Computed values

Crystal	Space group	System	Method	Remark	Gallium-69 contact hyperfine constant [MHz]	Axial hyperfine coupling constant b of ⁶⁹Ga (with A∥ = a + 2b) [MHz]
GaN (gallium nitride)	-	Mn<sub>Ga</sub>–S<sub>N</sub> complex, charge +1, spin 2, about Cs symmetry, nucleus: Ga with 4 N at 1.94 to 1.96 Å, 3.29 Å from the atom with the most spin, mean of 2 alike	r2SCAN on HSE06 geometries	the isotropic part lacks core polarization; in a test radical the isotropic part was over 25% off the all-electron value	21.5	1.04
β-Ga2O3	C2/m	C on O's site next to Li on Ga's site, charge +1, spin 1/2, on the Ga site with 6 O at a mean 2.00 Å and the O site with 4 Ga at a mean 2.01 Å, about Cs symmetry, nucleus: Ga with 5 O at 1.91 to 2.00 Å, 3.41 Å from the atom with the most spin, mean of 2 alike	DD-PBE0 on HSE06 geometries	this charge is never the stable one; the isotropic part lacks core polarization	20.3	1.52
GaAs (gallium arsenide)	-	O<sub>As</sub>–Si<sub>Ga</sub> complex, charge +1, spin 1/2, about C1 symmetry, nucleus: Ga with 3 As at 2.45 to 2.48 Å, with the most spin	DD-PBE0 on HSE06 geometries	this charge is never the stable one; the isotropic part lacks core polarization	1467	68.0